[r2SCAN meta-GGA] Ca3Pd7B2 [No. 166]: shear modulus μ = 48 GPa, Young's modulus of elasticity = 126 GPa